{"formula": "KLiCrO4", "sg": "I-4", "case": "+1% biaxial strain in the (001) plane", "xc": "DFT (PBEsol)", "remark": "doubtful", "harmonic average of the effective mass of holes over crystal directions [m_0]": 5.939}
{"formula": "In2GaAlN4", "sg": "Imm2", "case": "-1% biaxial strain in the (001) plane", "xc": "DFT (PBEsol)", "harmonic average of the effective mass of holes over crystal directions [m_0]": 0.709, "energy relative to the unstrained structure [meV per atom]": 1.445, "average in-plane stress (tensile positive) [GPa]": -1.682}
{"formula": "CH3F", "sg": "P21/c", "xc": "r2SCAN+D3(BJ)", "remark": "doubtful", "harmonic average of the effective mass of holes over crystal directions [m_0]": 3.528}
{"formula": "Cd4ZnS4Se", "sg": "R3m", "xc": "DFT (PBEsol)", "harmonic average of the effective mass of holes over crystal directions [m_0]": 0.266}